At the TASK level, GaAl₃PSb₃ in Pm (fixed GaAl₃PAs₃ cell) shows a calculated energy gap of 0.87 eV.

According to SOGGA11-X, LiHg₂BSe₄ in I4̄ has a V/N of 23.4 Å^3/atom.

According to PET-OMat-S (machine-learned potential), LaAgZnGa₂ in I4̄m2 has a lowest Γ-point phonon frequency excluding acoustic modes (imaginary reported as negative) of 54.20 1/cm.

At the DFT-PBEsol level, orthorhombic silver aluminum oxide (strained +3.6% in shear between [001] and [010]) (remark: doubtful) shows a static dielectric constant κ of 9.9.

At the DFT-r2SCAN level, Cu2NiPt in P4/mmm shows a Fermi velocity averaged over the Fermi surface of 2.722 10⁵ m/s.

According to PET-OMat-S (machine-learned potential), Ga₂S₂Se in Cc (ε_biax = -2% in the (001) plane) has a lowest Γ-point phonon frequency excluding acoustic modes (imaginary reported as negative) of 59.91 1/cm.

According to AM05, SrNiP in P-6m2 has a formation energy per atom of -0.85 eV per atom.

According to DFT (LDA), TiVMo₂O₆ in R3 (remark: doubtful) has a net spin moment of 0.10 μB/atom.